Computed values

Crystal & Symmetry & System & Theory & Remark & Result \\
\hline
first transition state in the aqueous cleavage of the Si-Si bond of Si(OH)3-SiH3 (a cluster model of silicon) by HF & - & 1 further explicit water, etchant at 1 mol/L, associative path; at this point: Si-F forms and 2 H transfers & B3LYP-D4/C-PCM & - & Si–Si(leaving group) distance 2.338 Å; imaginary frequency magnitude 158 1/cm; interatomic distance r(Si-F) for the developing bond 1.982 Å; ∠(forming bond, bond to LG) 81 degrees \\
single Ru adatom on Ru(0001) with a 3:1 Ru:Si mixed surface layer & - & - & transition-state theory on PBEsol & not checked against measurements; the added element's arrangement is assumed & single-path hopping rate in the most favourable direction at 25 °C 2.7e-05 s⁻¹; single-path hopping rate in the most favourable direction at 100 °C 0.074 s⁻¹; single-path hopping rate in the most favourable direction at 250 °C 630 s⁻¹; single-path hopping rate in the most favourable direction at 400 °C 95000 s⁻¹ \\
amorphous In-Ga-Zn oxide (In:Ga:Zn = 1:3:2) & - & 11 O atoms (those within 4 Å of the defect) at an O vacancy (charge +2; the missing O was bonded to 1 In and 3 Ga; nearest metals Ga at 2.2 Å, In at 2.3 Å, Ga at 2.5 Å, Ga at 2.6 Å and Ga at 3.0 Å) & DFT-r2SCAN & not checked against measurements; a learned potential made the glass; without the cell's charged background, about 0.2 eV higher per unit of positive charge & initial-state contribution to the mean oxygen 1s binding-energy shift from the same atoms in the absence of the defect 0.08 eV \\
rutile-based superlattice of TiO$_2$ and ZrO$_2$ layered parallel to the (100) plane & - & 3/1 cation-plane sequence, zero-stress P2 structure, undistorted rutile reference frame & DFT (LDA) & the same calculation in r2SCAN+rVV10 missed its lab check; the cell is polar, so this may be a frozen ferroelectric's response; undoped rutile TiO2 comes out much too soft & a-axis soft-mode frequency 149 1/cm; wavenumber of the soft transverse optical phonon polarised along b 149 1/cm; soft phonon frequency for polarization along c 99 1/cm; soft-mode fraction of the ionic dielectric constant along a 0.26; relative contribution of the soft mode to the lattice dielectric constant along b 0.40; soft-mode dielectric strength normalised to the sum over all polar phonons (E ∥ c) 0.34 \\
HfO2 & Pca21 & H on O's site, on the 4a site with 4 Hf + 3 O neighbours at a mean 2.33 Å & DFT-HSE06 & - & distance between H and its nearest neighbor Hf in the -1 charge state 1.94 Å; off-center displacement of H (charge state -1) 1.45 Å \\
3C-SiC & F-43m & B on Si's site, charge -1, no free-carrier scattering, 1e20 defects/cm³ & r2SCAN + T-matrix and Boltzmann transport & this method missed its lab check on dopants that give free carriers & average inverse relaxation time for phonon-defect scattering at 2 THz (mass term only) 0.024 ns⁻¹; average inverse relaxation time for phonon-defect scattering at 3 THz (mass term only) 0.12 ns⁻¹; average inverse relaxation time for phonon-defect scattering at 4 THz (mass term only) 0.40 ns⁻¹; average inverse relaxation time for phonon-defect scattering at 6 THz (mass term only) 2.1 ns⁻¹; average inverse relaxation time for phonon-defect scattering at 8 THz (mass term only) 8.2 ns⁻¹; average inverse relaxation time for phonon-defect scattering at 12 THz (mass term only) 63 ns⁻¹ \\
diamond cubic silicon & - & Ge-vacancy complex ($\mathrm{Ge_{Si}}$–$\mathrm{Va_{Si}}$), charge +1, spin 1/2, about Cs symmetry, nucleus: Si with 4 Si at 2.36 Å, 5.92 Å from the atom with the most spin & DD-PBE0 on HSE06 geometries & sensitive to the k-mesh; the isotropic part lacks core polarization & A$_{iso}$(²⁹Si) -11.4 MHz; anisotropic part b of the silicon-29 hyperfine interaction (where A∥ = a + 2b) -2.08 MHz \\
amorphous TiO$_2$ surface with an OH density of 4.1 nm⁻² & - & inhibitor layer of butylphosphonic acid (bound by BuPO3H2 + OH* → PC4H10O3* + H2O), A = 1.46 nm², θ = 0.7 molecules nm⁻² & r2SCAN+rVV10 & one patch of a glass that a learned potential made & slab E$_{HOMO}$ (vacuum level = 0) -7.36 eV; E$_{LUMO}$ of the slab relative to E$_{vac}$ -4.18 eV \\
the gas-phase dissociation SiF2(OH)⁻ → SiF(OH) + F⁻ & - & - & ωB97M-V//ωB97X-D3(BJ) & not checked against measurements & dissociation energy at 0 K 3.14 eV \\
bare TiN(100) & - & reaction [C6H13S]* + Ru(tmm)(CO)3 → [C6H13S]Ru(tmm)(CO)2* + CO (Ru(tmm)(CO)3 = tricarbonyl(trimethylenemethane)ruthenium) at a full inhibitor layer of hexanethiol (bound by HexSH → C6H13S* + ½ H2; 5.6 per nm²), 1.78 nm² cell, gas at 10 Pa & transition-state theory on r2SCAN+rVV10 & not checked against measurements; from a constrained structure, not a true saddle; its electronic state is in doubt; with estimated vibrations & Arrhenius activation energy of the reaction from the adsorbed state at 250 °C 6.70 eV; lg(A/s⁻¹) for the forward reaction of the adsorbed reactant, T = 250 °C 11.3; log k (base 10, k in s⁻¹) for the surface reaction from the adsorbed state at 250 °C -53.2 \\
gas-phase dissociation IrCp(C2Me2) → Ir(C2Me2) + Cp & - & C2Me2: 2-butyne & r2SCAN-D4//ωB97X-D3(BJ) & not checked against measurements & energy required to break the bond at T = 0 K 4.71 eV \\
reaction of aqueous OH⁻ with SiH$_2$(SiH$_3$)-Br (a cluster model of Si after halogen etching) that breaks the Si-Br bond & - & direct reaction in 1 M etchant without forming an adduct, 3 extra explicit solvent waters & ωB97M-V/C-PCM//B3LYP-D4 & this method missed its lab check; no saddle was found, so a constrained structure stands in for it & ΔG‡ relative to separated reactants (Si-O forming, Si-Br breaking, H transfer, 25 °C) 35.9 kJ mol⁻¹ \\
aqueous-phase scission of the gallium–antimony bond in GaCl$_2$(H$_2$O)-SbH$_2$ (a molecular model for GaSb) by HF & - & 3 additional explicit water molecules, 1 M etchant, pathway in which the metal first binds the incoming group & ωB97M-V/SMD//B3LYP-D4 & this method missed its lab check; includes the metal's uptake of water; the metal may hold too few waters & Gibbs energy change ΔG for forming the prereaction complex from the separated reactants at 25 °C 5.4 kJ mol⁻¹; relative Gibbs energy of TS1 (Ga-F bond forming and H transfer, 25 °C, separated reactants taken as zero) 35.1 kJ mol⁻¹; ΔG(INT1) at 25 °C relative to separated reactants (scissile bond intact, incoming non-water ligand coordinated to the metal) 3.4 kJ mol⁻¹; ΔG of TS2 vs. separated reactants (H transfer, 25 °C) 78.3 kJ mol⁻¹; Gibbs free energy of the second intermediate (bond intact, new non-water ligand on the metal) relative to the separated reactants at 25 °C 49.0 kJ mol⁻¹; Gibbs free energy change from the isolated reactants to transition state 3 (gallium–antimony bond scission) at 25 °C 49.6 kJ mol⁻¹ \\
unsupported 6-cation-layer (001) slab cleaved from ferroelectric o-ZrO$_2$ (Pca21) & - & polar axis ∥ c, per 1×2 cell (53 Å²): 2 adsorbed OH⁻ (+P face), 2 adsorbed H⁺ (−P face), 1 Ti_Zr (outermost cation layer, −P face) & LDA on r2SCAN+rVV10 geometries & not checked against measurements & ΔE$_{sol}$ (host + rutile TiO$_2$ → doped host + monoclinic ZrO$_2$) -0.287 eV per Ti \\
OH-terminated amorphous SiO$_2$ (4.1 OH nm⁻²) & - & Si atom (in C2H8NOSi; bonded to H, O and N, and to O of the surface) of the adsorbed product of the step O-SiH(NMe2)2* + H2O → O-SiH(NMe2)(OH)* + HNMe2 (earlier: SiH(NMe2)3 binds at O-H and loses NMe2 as HNMe2), adsorbed at a surface density of 0.69 × 10¹⁴ per cm² & r2SCAN on r2SCAN+rVV10 geometries & one small patch, and a learned potential made the glass; the surface is metastable, as it has a lower form; the product may have lower forms & Si Bader charge (ground state) 3.05 e; net Bader charge of the core-ionized silicon atom, core-hole charge included 2.94 e; Bader electrons gained by the adsorbate upon core-hole creation (overestimates the charge transfer) 0.22 \\
InMe3 adsorbed on bare CoSi2(111), ending in a Si-Co-Si trilayer & - & coverage 0.91 per nm², reacted: split into InCH3 (on Co and Si), CH3 (on Co and Si) and CH3 (on Si), 2 In-C bonds opened & vdW-DF2 & not checked against measurements; other products may be lower & adsorption energy of the reacted state relative to the gas-phase molecule (negative if exothermic) -2.54 eV \\
NiNb$_4$Si & P4/mcc, no. 124 & at the r2SCAN equilibrium geometry & DFT-r2SCAN & - & product of bulk resistivity and electron mean free path for current along a, with constant mean free path 21.9 ×10⁻¹⁶ Ω m²; ρλ along the c axis at constant λ 10.4 ×10⁻¹⁶ Ω m²; resistivity-mean free path product ρλ in the constant-λ approximation (from the orientationally averaged conductivity) 16.0 ×10⁻¹⁶ Ω m² \\
Cu$_2$O(100) with 5.6×10¹⁴ cm⁻² bridging OH (copper native oxide model) & - & reaction O-H* + Ru(EtCp)(NC4H4) → O-Ru(NC4H4)* + EtCpH (Ru(EtCp)(NC4H4) = (ethylcyclopentadienyl)(pyrrolyl)ruthenium), surface cell area 1.43 nm², p = 10 Pa & transition-state theory on r2SCAN+rVV10 & this method missed its lab check on sticking probabilities; a lower path may exist; with estimated vibrations & lg(A/s⁻¹) for the forward reaction of the adsorbed reactant, T = 250 °C 12.7; log k (base 10, k in s⁻¹) for the surface reaction from the adsorbed state at 250 °C -6.4 \\
w-ZnS with a 180° domain wall on (11$\bar{2}$0) & - & armchair IDB, -4% biaxial strain in the c-plane & HSE06 on r2SCAN+rVV10 geometries & not checked against measurements; small changes of the gap are unreliable & calculated band-gap energy (of a single domain, on the supercell's k-mesh) 3.28 eV; calculated band-gap energy (with the walls, on the supercell's k-mesh) 3.37 eV; ΔE$_v$ (relative to single domain) 0.00 eV; conduction band edge relative to a single domain's 0.09 eV \\
gas-phase abstraction Ir(MeCp)(cod) + CH3 → Ir(cyclo[C(CH2)CHCHCHCH])(cod) + CH4 & - & cod: 1,5-cyclooctadiene & PBE0-D3(BJ)//ωB97X-D3(BJ) & the same calculation in ωB97M-V missed its lab check on transition metals' reaction enthalpies & ΔH of reaction at 298 K -57.6 kJ mol⁻¹ \\
RuO$_4$/C54-TiSi$_2$(001) adsorption system with a bare substrate & - & coverage 0.64 per nm², reacted: split into RuO3 (on Si and Ti) and O (on Si and Ti), 1 Ru-O bond opened & rev-vdW-DF2 & not checked against measurements; the thin slab distorts; the surface is metastable, as it has a lower form; other products may be lower & adsorption energy of the reacted state relative to the gas-phase molecule (negative if exothermic) -9.96 eV \\
low-density a-InGaZnO$_4$ (ρ = 5.24 g/cm³) & - & In atom (bonded to 6 O; to 5 O without the defect; 3.79 Å from the defect) at an O vacancy holding two H (charge 0; as two H on metals; the missing O was bonded to 2 Ga and 1 Zn; nearest metals Ga at 1.9 Å, Zn at 2.1 Å, Ga at 2.2 Å, In at 3.4 Å and Ga at 3.7 Å) & HSE06 on r2SCAN geometries & such values missed their lab check, which had only other elements; a learned potential made the glass & ¹¹⁵In C_Q 229 MHz \\
Ti3SiC2 & P63/mmc & - & RPBE & not checked against measurements & EPC constant λ 0.320; λ$_{tr}$ (∥ a) 0.358; transport electron-phonon coupling constant λ$_{tr}$ along c 0.368; logarithmic mean phonon energy, ω$_{log}$ 29.8 meV \\
the aqueous equilibrium [Zn(C6H5O7)(H2O)3]⁻ ⇌ [Zn(C6H5O7)(OH)(H2O)]²⁻ + H2O + H⁺ & - & ligand, in any protonation state: citrate & ωB97M-V/SMD//B3LYP-D4 with no outer waters and a literature proton hydration energy & this method missed its lab check; the method's mean absolute error on like measurements is 4.1 log units & acidity constant pK_a at 25 °C 9.2; standard Gibbs free energy change for the reaction at 25 °C 52.7 kJ mol⁻¹ \\
reaction CoCp(CO)2* + H* → Co(CO)2* + CpH* on Al/Co-terminated CoAl(110) & - & - & harmonic transition-state theory on RPBE//rev-vdW-DF2 & only an estimate, as no saddle converged & log10(k$_{rev}$/s⁻¹) at 300 °C, per site at unit coverages 6.5 \\
adsorbate-free β-Si$_3$N$_4$(0001) & - & C atom (bonded to 3 H and Si; one of 3 alike) of intact adsorbed SiMe3Cl, adsorbed at a surface density of 0.67 × 10¹⁴ per cm² & HSE06 ΔSCF on r2SCAN+rVV10 geometries & its lab check passed, but had no case like this; the surface is metastable, as it has a lower form; at best metastable, as a reacted form is lower & E$_B$(C 1s) (adsorbate-free surface E$_{vac}$ = 0, calibrated to one experimental line) 290.62 eV \\
ferroelectric LiNbO3 & R3c & La on Li's site & DFT-HSE06 & - & free-to-bound emission linewidth at room temperature (hole capture in charge state +1) 0.44 eV \\
NbF$_5$ + TiCl$_4$ → NbClF$_4$ + TiCl$_3$F (gas-phase ligand exchange) & - & - & collision-limit rate theory on CCSD(T)//ωB97X-D3(BJ) & not checked against measurements; no saddle was found, and the real rate may be far lower; one step's saddle wasn't found in DFT & log10 of the upper-bound bimolecular rate constant in cm³/(molecule·s) at 100 °C (high-pressure limit) -10.3; log10 of the upper-bound bimolecular rate constant in cm³/(molecule·s) at 200 °C (high-pressure limit) -10.0; log10 of the upper-bound bimolecular rate constant in cm³/(molecule·s) at 300 °C (high-pressure limit) -9.8; log10 of the upper-bound bimolecular rate constant in cm³/(molecule·s) at 400 °C (high-pressure limit) -9.7 \\
the gas-phase dissociative electron attachment e⁻ + ZrCpCl → ZrCl + Cp⁻ & - & - & ωB97M-V//ωB97X-D3(BJ) & not checked against measurements; a ground state's spin is unsure & E$_{th}$ (thermochemical, 0 K) 3.20 eV \\
bare Al(111) & - & surface Al atom (bonded to Al, and to 2 O, Cl and Mo of the adsorbate; 2.0 Å above the adsorbate-free surface's top heavy atom) beside the adsorbed product of the step MoO2Cl* → MoO2* + Cl* (earlier: MoO2Cl2 dissociates at its bond to Cl), coverage 0.91 per nm² & r2SCAN on r2SCAN+rVV10 geometries & the product may have lower forms & Al Bader charge (ground state) 2.30 e; net Bader charge of the core-ionized aluminum atom, core-hole charge included 1.92 e \\
O adsorbed on free-standing single-layer 2H-MoTe$_2$ & - & - & r2SCAN+rVV10 + SOC & the same atoms are lower as another defect; such values missed their lab check & acceptor ionization energy (-/0) 1.23 eV; charge-state transition level (-/0) under the CBM -0.20 eV; (0/-1) transition level referenced to vacuum -3.71 eV \\
borophosphosilicate glass with three B and two P to 14 Si (modelled as Si28B6P4O75) & - & reaction P=O + H2O → P(OH)-OH of one molecule with one P=O bond, at one 1.45 Å bond picked as typical, with the attacked P bonded to O at 1.45, O at 1.57, O at 1.57 and O at 1.58 Å, and the double bond's O to P at 1.45 Å, the 2nd of 2 such & PBE0-D3(BJ) on r2SCAN+rVV10 geometries & the same calculation in r2SCAN+rVV10 missed its lab check on reaction energies; the glass is a bond-switching model & energy change on reaction, starting from the free gas and the gas-free glass (negative when favoured) 0.05 eV \\